Simulation summary

Within GGA-PBEsol, PdNi3Si4 (space group Pm) (+2% uniaxial strain along [001]) is found to have a ΔE vs. the undeformed cell of 1.898 meV atom⁻¹ and a uniaxial normal stress (compression negative) of 1.835 GPa.